DFT results

Compound, System, Theory, Lattice parameter a [Å], Distance between the outermost atomic planes [Å], Average bond length at the dopant site (6 nearest neighbors) [Å], per-atom area change ΔA/A_0 [%]
MoTe2, "Cr substituting for Mo in a sheet, 1 in 12", r²SCAN, 3.556, 3.597, 2.644, -0.300